Computed values

According to DFT-HSE06, the (11-20) surface of 2H-BaNiO3 [P63/mmc] (5.6 Å film) has an ionization potential (IP) of 5.96 eV. At the DFT-r2SCAN level, Sn substituting for Ge in CaLaPd4Ge2 [P-6m2] (1 in 8) shows a DOS near EF (about ±0.4 eV) of 0.538 states/eV per atom. According to r²SCAN+D3(BJ)-ATM, the (110) Sc4ZrZn surface [P4/mmm] (thickness t = 4.5 Å) has a surface energy of 1.36 J/m^2. At the DFT-PBEsol level, thallium(I) trithiocarbonate [C2/c] shows a computed band gap of 1.51 eV. At the r²SCAN+D3(BJ) level, a neutral interstitial F atom in Hf4TaSe5Te5 [P3m1] (periodic cell with 45 atoms) shows a largest host-atom relaxation distance of 0.515 Å. At the optPBE-vdW level, the (11-20) surface of YNi4GaAl2 [R-3m] (4.0 Å film) (remark: doubtful: it includes the strain energy of another functional's geometry) shows a surface energy of 1.57 J/m^2. At the DFT-r2SCAN level, In5P3Sb2 [Imm2] shows a unit-cell edge length a of 4.353 Å, a unit-cell edge length b of 21.88 Å, a cell length c of 6.131 Å, a theoretical density of 5.180 g/cm³, an avg. NN distance rNN of 2.608 Å and an average nearest-neighbor distance around In (CN = 4) of 2.672 Å. According to HISS, the (100) BaIn2Te4 surface [I422] (thickness t = 8.5 Å) has a computed band gap of 2.52 eV. At the optB88-vdW level, the (110) MnRh5In4 surface [P4/mmm] (thickness t = 4.5 Å) shows a net spin moment of 0.41 μ_B/atom. At the r²SCAN+D4 level, the (311) fluorite protactinium dioxide surface (thickness t = 8.1 Å) shows a surface energy of 2.09 J/m^2. According to DFT-HSE06, La8IrPt5 [I-4] has a DOS near EF (about ±0.4 eV) of 0.706 states/eV per atom. According to vdW-DF, a neutral Ca vacancy in Ca2Ir3Si [R-3m] (24-atom cell, from the pure elements) (remark: doubtful: it includes the strain energy of another functional's geometry) has an E_form of 2.79 eV. According to SOGGA, the (11-20) InGa3PAs3 surface [R3m] (thickness t = 10.1 Å) has an ionization potential (IP) of 4.92 eV. According to sX-LDA, a Ge atom occupying a Si lattice site in Cu2ZnSiSe2Te2 [Fmm2] (1 out of 4) has a computed max. energy gap near EF of 0.518 eV and a computed HOMO-LUMO gap of 0.518 eV. At the DFT-HSE06 level, a neutral interstitial H atom in InAl3P4 [Cm] (periodic cell with 48 atoms) shows a computed max. energy gap near EF of 2.189 eV and a computed HOMO-LUMO gap of 0.000 eV. At the B1WC level, a neutral K monovacancy in K2Pb2O3 [I2_13] (periodic cell with 28 atoms) shows a computed HOMO-LUMO gap of 0.000 eV. According to DFT-r2SCAN, Ti2TaZn [P4/mmm] has a unit-cell edge length a of 3.205 Å, a cell length c of 6.451 Å, a theoretical density of 8.575 g/cm³, an avg. NN distance rNN of 2.772 Å and a minimum interatomic distance of 2.764 Å. At the HSE03 level, a neutral P monovacancy (next to 3 Hf and 6 Rh) in HfRhP [P31m] (periodic cell with 27 atoms) shows a DOS near EF (about ±0.4 eV) of 0.329 states/eV per atom. According to DFT-PBEsol, a Hf atom occupying a Ti lattice site in TiNi7 [Fm-3m] (1 out of 4) has a substitutional energy of 0.22 eV. At the r²SCAN+SOC level, SrRuSn3 [I4mm] shows a ΔHf of -0.37 eV atom⁻¹. At the DFT-HSE06 level, the (110) SrCa3Ge2 surface [Pmc2_1] (thickness t = 8.5 Å) shows an electron affinity χ of 2.21 eV. At the DFT-PBEsol level, neutral antisite Cd on the Mg sublattice (site 3 of 3) in Mg3CdZn2Te6 [Cm] (36-atom cell, μi = μi(pure element)) shows an E_form of 0.88 eV. At the r²SCAN+SOC level, FrLuS2 [R-3m] shows a V/N of 28.5 Å³/atom. At the DFT-PBEsol level, neutral antisite Mg on the vanadium sublattice (site 4 of 4) in MgV4O8 [Pm] (periodic cell with 26 atoms) (remark: doubtful: the average over energy may be far from the value at the Fermi level itself, and can even change the other way) shows a spin polarization near EF of 85.83 %. At the DFT-HSE06 level, the (001) surface of Rh2B [Pnnm] (4.7 Å film) shows a DOS near EF (about ±0.2 eV) of 0.803 states/eV per atom. According to N12, a Mg atom occupying an Ag lattice site (4-fold site) in Sr2Ag3ZnAl4 [C222] (1 out of 9) has a substitutional energy of 0.23 eV. At the DFT-r2SCAN level, the (100) rubidium copper trichloride surface [I4/mmm] (thickness t = 10.2 Å) shows an avg. NN distance rNN of 2.447 Å, a geometric slab thickness excluding atomic radii of 9.955 Å and a minimum interatomic distance of 2.165 Å. According to DFT (LDA), VGe2 [Fmmm] has a DOS near EF (about ±0.4 eV) of 0.489 states/eV per atom. According to DFT-HSE06, CdPd8Te6 [Cm] (near configuration) (remark: doubtful: it includes the strain energy of another functional's geometry) has a binding energy Eb of the defect pair (negative for attraction) of 0.282 eV. At the DFT-r2SCAN level, the (10-10) ZnRhF6 surface [R-3] (thickness t = 4.3 Å) shows a net spin moment of 0.12 μ_B/atom. At the DFT-HSE06 level, a neutral N monovacancy in Ca2NI [P6_3/mmc] (32-atom cell, μi = μi(pure element)) (remark: doubtful: it includes the strain energy of another functional's geometry) shows an E_form of 3.77 eV. At the DFT-PBEsol level, an O atom occupying a C lattice site in MgScZr2C [P4/mmm] (1 out of 6) shows a DOS near EF (about ±0.4 eV) of 0.653 states/eV per atom.